PtNiPb₂O₆ (R3)
functional: HSE12
remark: not the ground state
electronic DOS in a window of about ±0.4 eV centered on the Fermi energy: 0.000 states/eV per atom
maximum local spin moment: 1.776 Bohr magnetons

Zr₂Ta₂Rh (I4/mmm), (1 1 0) surface, 7.0 Å thick film
functional: PBEsol
surface energy γ: 2.21 J m⁻²